r2SCAN+rVV10 predicts that chalcopyrite lithium indium telluride (space group I-42d, #122) has an electron density of states mass of 0.26 m_e, an effective density of conduction states at 300 K of 3.3e+18 per cm³, a distance to the next conduction band of 0.59 eV, a hole mass of 0.71 m_e, a hole density of states mass of 0.87 m_e and an effective density of valence states at 300 K of 2e+19 per cm³. r2SCAN+rVV10 gives Sr6PN2I3 (space group C2/m, #12) an electron density of states mass of 1.3 m_e, an effective density of conduction states at 300 K of 3.8e+19 per cm³, a distance to the next conduction band of 0.31 eV, a hole mass of 9.3 m_e, a hole density of states mass of 12 m_e and an effective density of valence states at 300 K of 1e+21 per cm³. r2SCAN gives KInCl2F2 (space group P4/mmm, #123) an electron density of states mass of 0.44 m_e, an effective density of conduction states at 300 K of 7.2e+18 per cm³, a distance to the next conduction band of 2.90 eV, a hole mass of 1.2 m_e, a hole density of states mass of 1.6 m_e and an effective density of valence states at 300 K of 4.9e+19 per cm³. r2SCAN+U predicts that Mn3Cr2Sb(PO4)6 (space group P1) has an electron density of states mass of 5.4 m_e, an effective density of conduction states at 300 K of 3.2e+20 per cm³, a distance to the next conduction band of its spin of 0.11 eV, a hole mass of 10 m_e, a hole density of states mass of 8.5 m_e and an effective density of valence states at 300 K of 6.2e+20 per cm³. r2SCAN predicts that SrCa3IrO6 (space group C2) has an electron density of states mass of 12 m_e, an effective density of conduction states at 300 K of 1e+21 per cm³, a distance to the next conduction band of its spin of 0.00 eV, a hole mass of 5.4 m_e, a hole density of states mass of 8.2 m_e and an effective density of valence states at 300 K of 5.8e+20 per cm³. r2SCAN gives Y3ONS2 (space group C2/m, #12) an electron density of states mass of 1.7 m_e, an effective density of conduction states at 300 K of 5.7e+19 per cm³, a distance to the next conduction band of 0.24 eV, a hole mass of 1.2 m_e, a hole density of states mass of 2.1 m_e and an effective density of valence states at 300 K of 7.6e+19 per cm³. r2SCAN+U predicts that FeBO3 (ferric borate) (space group P63/mmc, #194) has an electron density of states mass of 17 m_e, an effective density of conduction states at 300 K of 1.7e+21 per cm³, a distance to the next conduction band of its spin of 0.00 eV, a hole mass of 1.6 m_e, a hole density of states mass of 2.0 m_e and an effective density of valence states at 300 K of 7.1e+19 per cm³. r2SCAN+rVV10 gives C17H19N (space group P-1, #2) an electron density of states mass of 2.4 m_e, an effective density of conduction states at 300 K of 9.5e+19 per cm³, a distance to the next conduction band of 0.06 eV, a hole mass of 8.5 m_e, a hole density of states mass of 7.1 m_e and an effective density of valence states at 300 K of 4.7e+20 per cm³. r2SCAN+U predicts that Mg30ZnFeO32 (space group P4/mmm) has an electron density of states mass of 2.8 m_e, an effective density of conduction states at 300 K of 1.2e+20 per cm³, a distance to the next conduction band of its spin of 0.00 eV, a distance to the conduction bottom of the other spin of 0.05 eV, a hole density of states mass of 13 m_e and an effective density of valence states at 300 K of 1.2e+21 per cm³. r2SCAN+rVV10 gives C4H5N3S (space group P21/c, #14) an electron density of states mass of 8.3 m_e, an effective density of conduction states at 300 K of 6e+20 per cm³, a distance to the next conduction band of 0.00 eV, a hole mass of 6.4 m_e, a hole density of states mass of 8.0 m_e and an effective density of valence states at 300 K of 5.7e+20 per cm³. r2SCAN gives KSc2InS4 (space group P-6m2, #187) an electron density of states mass of 2.1 m_e, an effective density of conduction states at 300 K of 7.7e+19 per cm³, a distance to the next conduction band of 0.02 eV, a hole mass of 0.83 m_e, a hole density of states mass of 1.7 m_e and an effective density of valence states at 300 K of 5.5e+19 per cm³. r2SCAN+rVV10 gives Na8HfSb4 (space group Fd-3m, #227) an electron density of states mass of 1.9 m_e, an effective density of conduction states at 300 K of 6.7e+19 per cm³, a distance to the next conduction band of 0.00 eV, a hole mass of 1.1 m_e, a hole density of states mass of 2.2 m_e and an effective density of valence states at 300 K of 8.2e+19 per cm³. r2SCAN+rVV10 predicts that EuY2Se4 (space group Pnma, #62) has an electron density of states mass of 0.70 m_e, an effective density of conduction states at 300 K of 1.5e+19 per cm³, a distance to the next conduction band of its spin of 0.23 eV, a hole density of states mass of 43 m_e, an effective density of valence states at 300 K of 7.1e+21 per cm³ and a distance to the next valence band of its spin of 0.00 eV. r2SCAN gives Rb2PdPoO6 (space group P-3m1, #164) an electron density of states mass of 1.7 m_e, an effective density of conduction states at 300 K of 5.5e+19 per cm³, a distance to the next conduction band of 0.77 eV, a hole mass of 6.2 m_e, a hole density of states mass of 12 m_e and an effective density of valence states at 300 K of 1e+21 per cm³. r2SCAN+rVV10 predicts that C13H12BrF3O2 (space group P21, #4) has an electron density of states mass of 8.5 m_e, an effective density of conduction states at 300 K of 6.2e+20 per cm³, a distance to the next conduction band of 0.00 eV, a hole mass of 19 m_e, a hole density of states mass of 13 m_e and an effective density of valence states at 300 K of 1.1e+21 per cm³. r2SCAN gives Ag2USb2S6 (space group C2/m, #12) an electron density of states mass of 9.5 m_e, an effective density of conduction states at 300 K of 7.4e+20 per cm³, a distance to the next conduction band of its spin of 0.03 eV, a hole mass of 1.7 m_e, a hole density of states mass of 1.9 m_e and an effective density of valence states at 300 K of 6.3e+19 per cm³. r2SCAN gives SrTaO2N (space group Pmc21) an electron density of states mass of 0.70 m_e, an effective density of conduction states at 300 K of 1.5e+19 per cm³, a distance to the next conduction band of 0.29 eV, a hole mass of 0.85 m_e, a hole density of states mass of 2.2 m_e and an effective density of valence states at 300 K of 8.1e+19 per cm³. r2SCAN gives CsNbO(P2O7) (space group P21/c, #14) an electron density of states mass of 12 m_e, an effective density of conduction states at 300 K of 1e+21 per cm³, a distance to the next conduction band of 0.00 eV, a hole mass of 14 m_e, a hole density of states mass of 13 m_e and an effective density of valence states at 300 K of 1.1e+21 per cm³. r2SCAN+rVV10 gives RbBaTaS4 (space group Pnma, #62) an electron density of states mass of 3.8 m_e, an effective density of conduction states at 300 K of 1.8e+20 per cm³, a distance to the next conduction band of 0.00 eV, a hole mass of 1.1 m_e, a hole density of states mass of 1.4 m_e and an effective density of valence states at 300 K of 4.3e+19 per cm³. r2SCAN predicts that SrC2 (strontium dicarbide) (space group Immm, #71) has an electron density of states mass of 0.81 m_e, an effective density of conduction states at 300 K of 1.8e+19 per cm³, a distance to the next conduction band of 1.13 eV, a hole mass of 1.3 m_e, a hole density of states mass of 3.7 m_e and an effective density of valence states at 300 K of 1.8e+20 per cm³. r2SCAN+rVV10 predicts that NaCaHgBi (space group F-43m, #216) has an electron density of states mass of 0.43 m_e, an effective density of conduction states at 300 K of 7.2e+18 per cm³, a distance to the next conduction band of 0.68 eV, a hole mass of 0.19 m_e, a hole density of states mass of 0.58 m_e and an effective density of valence states at 300 K of 1.1e+19 per cm³. r2SCAN+U predicts that Na4CrSbO6 (space group C2, #5) has an electron density of states mass of 0.50 m_e, an effective density of conduction states at 300 K of 9e+18 per cm³, a distance to the next conduction band of its spin of 0.67 eV, a hole mass of 20 m_e, a hole density of states mass of 12 m_e and an effective density of valence states at 300 K of 1.1e+21 per cm³. r2SCAN+rVV10 predicts that KAgMgCl6 (space group C2, #5) has an electron density of states mass of 8.7 m_e, an effective density of conduction states at 300 K of 6.4e+20 per cm³, a hole mass of 5.2 m_e, a hole density of states mass of 6.6 m_e, an effective density of valence states at 300 K of 4.2e+20 per cm³ and a distance to the next valence band of 0.34 eV. r2SCAN predicts that Cs2Li2RhO4 (space group Immm) has an electron density of states mass of 13 m_e, an effective density of conduction states at 300 K of 1.2e+21 per cm³, a distance to the next conduction band of its spin of 0.38 eV, a hole mass of 5.8 m_e, a hole density of states mass of 6.9 m_e and an effective density of valence states at 300 K of 4.5e+20 per cm³.